[HISS] Ca5B3O9F (Cm, monoclinic), structure relaxed at the r²SCAN level: computed E_g^dir = 6.95 eV
[PBE0] Cs2AgInCl6 double perovskite (Fm-3m): computed E_g^dir = 3.29 eV